- TaNb2CN2 [P3m1]: r²SCAN density of states within about 0.4 eV of the Fermi level 0.377 states/eV per atom
- AgAl [P-6m2], under -0.8% of biaxial strain in the (0001) plane: LDA+SOC density of states within about 0.4 eV of the Fermi level 0.249 states/eV per atom
- Ge5Sn [#156], neutral V_{Ge} center (site 4 of 5), supercell of 24 atoms: SCAN density of states within about 0.4 eV of the Fermi level 0.226 states/eV per atom
- Nb4V2C3 [#12], W_{V} center, 12.5% W substitution: r2SCAN+D3(BJ)-ATM+SOC density of states within about 0.4 eV of the Fermi level 0.475 states/eV per atom